Calculations on surface-bound CHCHCHC on (210)-oriented TiSi (silicon termination, axial lengths b < c < a) with rev-vdW-DF2 yield a nearest surface Ti distance from adsorbate C of 1.96 Å, a nearest surface Si distance from adsorbate C of 1.87 Å, a maximum C–C bond distance in the adsorbate of 1.43 Å and a maximum C-H bond length within the adsorbate of 1.11 Å.
Calculations on hexafluoroacetylacetone (enol) adsorbed on TiN(111), with a full layer of NH in the places of the next N (molecular adsorption, coverage 1.08 nm⁻²) with r²SCAN+rVV10 (remark: an idealized termination; a bond of the surface opens) yield a minimum C-Ti distance between adsorbate C and surface Ti of 2.10 Å, a minimum O-Ti distance between adsorbate O and surface Ti of 1.91 Å and a d_min(H···F) for N-H···F hydrogen bonds donated by the surface of 2.20 Å.
Calculations on CH4* on TiSi2(131) (C54 phase, Si/Ti termination, cell with a < b < c) with rev-vdW-DF2 yield a nearest surface Ti distance from adsorbate C of 2.61 Å and a maximum C-H bond length within the adsorbate of 1.11 Å.
Calculations on MgCp2 adsorbed on hydroxylated anatase TiO2(001), with 4.7 terminal OH per nm² (molecular adsorption, coverage 0.78 nm⁻²) with r²SCAN+rVV10 (remark: partly dissociated, with a bond stretched by over 18%; the real surface's reconstruction is left out) yield a minimum C-Ti distance between adsorbate C and surface Ti of 2.36 Å, a minimum Mg-O distance between adsorbate Mg and surface O of 1.96 Å, a largest Mg-C bond length change upon adsorption of 1.293 Å and a largest change in C–C bond distance upon adsorption of 0.042 Å.
With rev-vdW-DF2, we obtain for N(CH3)2* on Si/Ti-terminated Ti5Si3(0001) (remark: the program warned about an electronic state) a nearest surface Ti distance from adsorbate C of 2.45 Å, a nearest surface Ti distance from adsorbate H of 2.05 Å, a nearest surface Ti distance from adsorbate N of 2.18 Å, a maximum C-H bond length within the adsorbate of 1.13 Å and a C–N bond length in the adsorbate of 1.49 Å.
Calculations on cyclo[CCCHCHCH] adsorbed on Al-terminated γ-TiAl(110) with rev-vdW-DF2 yield a nearest surface Ti distance from adsorbate C of 2.14 Å, a nearest surface Al distance from adsorbate C of 2.28 Å, a maximum C–C bond distance in the adsorbate of 1.59 Å and a C–H bond length in the adsorbate of 1.09 Å.
Calculations on the clean Ti(0001) surface with adsorbed CH3CO2H (molecular adsorption, coverage 0.84 nm⁻²) with r²SCAN+rVV10 (remark: the slab's magnetism is unchecked; the slab's magnetism is probably much exaggerated; at best metastable, as a reacted form is lower in r2SCAN+rVV10) yield a minimum C-Ti distance between adsorbate C and surface Ti of 2.18 Å, a minimum O-Ti distance between adsorbate O and surface Ti of 2.06 Å, a largest C-O bond length change upon adsorption of 0.253 Å, a largest C-H bond length change upon adsorption of 0.008 Å and a largest change in C–C bond distance upon adsorption of 0.007 Å.